According to r²SCAN+rVV10//rev-vdW-DF2, the reaction Ru(acac)2(CO)2* → Ru(acac)(CO)2* + acac* on Ru(0001) precovered with 3.8 NH per nm² (1.59 nm² cell, acac: acetylacetonate) (remark: the same calculation in rev-vdW-DF2 missed its lab check on clean surfaces' barriers; DFT didn't follow the whole path; the clean surface's value is doubtful) has a coverage-induced shift of the transition-state energy from its clean-surface value, both relative to the gas phase of 0.82 eV.
According to r²SCAN+rVV10//rev-vdW-DF2, HCOOH* → COOH* + H* on Ir(111) with 2.5 Me-amd per nm² (1.61 nm² cell, Me-amd: N,N'-dimethylacetamidinate) (remark: the same calculation in rev-vdW-DF2 missed its lab check on clean surfaces' barriers; it binds differently on the clean surface; the clean surface's cell may differ in width) has a coverage-induced shift of the transition-state energy from its clean-surface value, both relative to the gas phase of -0.02 eV.